Calculated properties

Task: estimate the r²SCAN result for Li₄NF [C2/c].
Answer: density ρ 1.78 g/cm3, energy relative to competing phases 28 meV atom⁻¹ and cohesive energy (E_coh) 3.32 eV atom⁻¹

Q: What does r²SCAN give for Mn2CrN4 [Fd-3m]?
A: The density ρ is 5.32 g/cm3, the cohesive energy (E_coh) is 4.60 eV atom⁻¹ and the N(E_F) is 0.308 per eV per atom.

Task: estimate the r²SCAN+rVV10 result for WB2PS3 [P-3m1].
Answer: density ρ 5.25 g/cm3, energy relative to competing phases 42 meV atom⁻¹ and cohesive energy (E_coh) 5.46 eV atom⁻¹

Task: estimate the r²SCAN result for VMnF₆ [P2₁/c].
Answer: density ρ 3.55 g/cm3, energy relative to competing phases 7 meV atom⁻¹, cohesive energy (E_coh) 4.72 eV atom⁻¹ and N(E_F) 0.31 per eV per atom

Q: What does PBE give for Pb₄LiCs₃ [P4̄m2] (NSP calculation)?
A: The density ρ is 5.28 g/cm3, the cohesive energy (E_coh) is 2.18 eV atom⁻¹ and the N(E_F) is 0.02 per eV per atom.

Task: estimate the PBE result for AuRb₂F₄ [P2₁/c].
Answer: density ρ 4.59 g/cm3, energy relative to competing phases 83 meV atom⁻¹ and cohesive energy (E_coh) 3.28 eV atom⁻¹

Q: What does r²SCAN give for ZnSO4 [P3121] (no spin)?
A: The density ρ is 3.42 g/cm3 and the cohesive energy (E_coh) is 4.19 eV atom⁻¹.
When ZnSO4 (Pnma) is measured, the cohesive energy is 2389 kJ/mol (atomisation enthalpy at 298 K). When ZnSO4 (orthorhombic, Pnma) is measured, the density is 3.8 g/cm³ (298 K).

Q: What does r²SCAN+rVV10 give for LiMgCN₅ [P2/m]?
A: The density ρ is 2.21 g/cm3, the energy relative to competing phases is 82 meV atom⁻¹ and the cohesive energy (E_coh) is 4.87 eV atom⁻¹.

Task: estimate the r²SCAN result for Pt₃LaB₂ [P6/mmm].
Answer: density ρ 14.05 g/cm3, energy relative to competing phases 268 meV atom⁻¹, cohesive energy (E_coh) 6.15 eV atom⁻¹ and N(E_F) 0.51 per eV per atom

Q: What does PBE give for KB₅C [P4/nmm]?
A: The density ρ is 2.47 g/cm3 and the cohesive energy (E_coh) is 5.85 eV atom⁻¹.

Q: What does r²SCAN give for Ni₆BP₂ [P6̄2m]?
A: The density ρ is 7.86 g/cm3, the energy relative to competing phases is -27 meV atom⁻¹, the cohesive energy (E_coh) is 5.01 eV atom⁻¹ and the N(E_F) is 0.22 per eV per atom.

Task: estimate the r²SCAN+rVV10 result for MnBi₂O₃F₃ [P2₁].
Answer: density ρ 8.00 g/cm3

Task: estimate the r²SCAN+rVV10 result for ZnAuRbSb₂ [P4₂/mmc].
Answer: density ρ 6.98 g/cm3, cohesive energy (E_coh) 2.64 eV atom⁻¹ and N(E_F) 0.28 per eV per atom

Q: What does PBE give for NaBeB6 [R-3m]?
A: The density ρ is 2.25 g/cm3, the energy relative to competing phases is 267 meV atom⁻¹, the cohesive energy (E_coh) is 5.07 eV atom⁻¹ and the N(E_F) is 0.08 per eV per atom.

Task: estimate the PBE result for MnLaO₄ [I4₁/a].
Answer: density ρ 5.27 g/cm3, energy relative to competing phases 49 meV atom⁻¹ and cohesive energy (E_coh) 5.83 eV atom⁻¹

Task: estimate the r²SCAN result for BeZr₂B₃ [Pmma] (NSP calculation).
Answer: density ρ 5.63 g/cm3, cohesive energy (E_coh) 6.46 eV atom⁻¹ and N(E_F) 0.21 per eV per atom

Q: What does PBE give for AgCl₃ [P3̄m1]?
A: The density ρ is 2.60 g/cm3, the energy relative to competing phases is 44 meV atom⁻¹ and the cohesive energy (E_coh) is 1.95 eV atom⁻¹.

Task: estimate the r²SCAN result for CuSi₂N₃ [Imm2].
Answer: density ρ 4.60 g/cm3, energy relative to competing phases 148 meV atom⁻¹ and cohesive energy (E_coh) 5.45 eV atom⁻¹

Task: estimate the r²SCAN result for Li₅CuC₆N₆ [P31m].
Answer: density ρ 1.78 g/cm3 and cohesive energy (E_coh) 5.06 eV atom⁻¹

Q: What does r²SCAN+U+rVV10 give for CrNa₂Cl₄ [P2₁/c]?
A: The density ρ is 2.59 g/cm3 and the energy relative to competing phases is 3 meV atom⁻¹.

Task: estimate the r²SCAN+rVV10 result for Fe2NI [Pna21].
Answer: density ρ 5.82 g/cm3, energy relative to competing phases 202 meV atom⁻¹ and cohesive energy (E_coh) 4.05 eV atom⁻¹

Task: estimate the r²SCAN result for GaTaF6 [R3] (no spin).
Answer: density ρ 4.16 g/cm3 and cohesive energy (E_coh) 5.05 eV atom⁻¹

Task: estimate the r²SCAN+U result for CoLiF₄ [P2₁2₁2].
Answer: density ρ 3.77 g/cm3 and energy relative to competing phases 19 meV atom⁻¹

Q: What does r²SCAN give for LiPN₂ [Pna2₁]?
A: The density ρ is 2.94 g/cm3 and the cohesive energy (E_coh) is 4.60 eV atom⁻¹.

Task: estimate the r²SCAN result for AlReLiNa [P4/nmm] (NSP calculation).
Answer: density ρ 5.39 g/cm3, cohesive energy (E_coh) 3.54 eV atom⁻¹ and N(E_F) 0.35 per eV per atom

Q: What does r²SCAN give for LaYS3 [Fddd]?
A: The density ρ is 3.76 g/cm3, the energy relative to competing phases is 109 meV atom⁻¹ and the cohesive energy (E_coh) is 5.75 eV atom⁻¹.

Task: estimate the r²SCAN+rVV10 result for cobalt tellurite [Pnma].
Answer: density ρ 6.60 g/cm3, energy relative to competing phases 72 meV atom⁻¹ and cohesive energy (E_coh) 4.35 eV atom⁻¹

Task: estimate the r²SCAN+D4 result for H2S3Cl3F3 [P1] (no spin).
Answer: density ρ 2.11 g/cm3

Task: estimate the r²SCAN result for TiCoNa₂O₄ [Pc].
Answer: density ρ 3.28 g/cm3 and cohesive energy (E_coh) 5.12 eV atom⁻¹

Task: estimate the r²SCAN+rVV10 result for cesium tetrachloroaluminate [P4/n].
Answer: density ρ 2.87 g/cm3, energy relative to competing phases -47 meV atom⁻¹ and cohesive energy (E_coh) 3.77 eV atom⁻¹

Q: What does r²SCAN give for Pt₅Li₁₁ [Pm3̄m]?
A: The density ρ is 8.24 g/cm3, the energy relative to competing phases is 65 meV atom⁻¹, the cohesive energy (E_coh) is 3.32 eV atom⁻¹ and the N(E_F) is 0.24 per eV per atom.

Q: What does r²SCAN+D4 give for zirconium triiodide [P6̄2c]?
A: The density ρ is 5.17 g/cm3 and the energy relative to competing phases is 50 meV atom⁻¹.
Experiment gives ZrI3 (hexagonal, P63/mcm) a density of 5.18 g/cm³.